DFT results

Crystal & Space group & Case & Method & Remark & Isotropic ¹⁹⁷Au hyperfine coupling a [MHz] & Axial ¹⁹⁷Au hyperfine coupling b (A∥ = a + 2b) [MHz] \\
\hline
4H-SiC & P63mc & interstitial Au, 4H polytype, charge 0, spin 1/2, about C1 symmetry, nucleus: Au with 3 C at 1.98 to 2.41 Å and 4 Si at 2.15 to 2.58 Å, part of the defect, 2.15 Å from the atom with the most spin & PBEsol on HSE06 geometries & transition-metal guests' couplings missed their lab check; this charge is never the stable one & -0.64 & 1.71 \\